Calculated properties

- transfer of one hydrogen atom from adsorbed Mo(NH)F5 to the Mo/N-terminated β-Mo2N(001) surface to leave adsorbed MoNF5: r2SCAN+rVV10//rev-vdW-DF2 (remark: the same calculation in rev-vdW-DF2 missed its lab check; may include the slab's own magnetism) activation barrier from the adsorbed reactant 0.90 eV
- Al(N(CH3)2)2F* → Al(N(CH3)2)F* + N(CH3)2* on the Al-terminated γ-TiAl(110) surface: optB88-vdW//rev-vdW-DF2 (remark: the same calculation in rev-vdW-DF2 missed its lab check) activation barrier from the adsorbed reactant 0.97 eV, energy of the transition state relative to the gas-phase reactant -1.97 eV
- the reaction CH2C(CH2)NC(CH3)NCCH2* → CH3C(N)NC(CH2)CH2* + CH2C* on Ni-terminated δ-Ni2Si(100) (axes b < a < c): RPBE//rev-vdW-DF2 activation barrier from the adsorbed reactant 1.24 eV
- elementary step MoO2I2* + * → MoO2I* + I* on tetragonal MoSi2(112) with Si termination: rev-vdW-DF2 (remark: this method missed its lab check; the surface itself rearranges; the barrier may be too low, as DFT didn't follow the whole path) activation barrier from the adsorbed reactant 0.06 eV
- the reaction RuH(PF3)4* → Ru(PF3)4* + H* on Ru(0001): r2SCAN+rVV10//rev-vdW-DF2 (remark: the same calculation in rev-vdW-DF2 missed its lab check; a bond is so stretched that an adsorbate may be little more than its pieces; the barrier may be too low, as DFT didn't follow the whole path) activation barrier from the adsorbed reactant 0.41 eV
- scission of surface-bound CHCCCH2CHC into surface-bound CCHCH2CC and CH on Ir(111): rev-vdW-DF2 (remark: this method missed its lab check) activation barrier from the adsorbed reactant 1.23 eV
- CH3O* → CH3* + O* on W(110): rev-vdW-DF2 (remark: this method missed its lab check) activation barrier from the adsorbed reactant 1.12 eV
- CH3CH2CH2* → CH3CH2CH* + H* on the N-terminated ε-TaN(10-11) surface: rev-vdW-DF2 (remark: this method missed its lab check) activation barrier from the adsorbed reactant 0.82 eV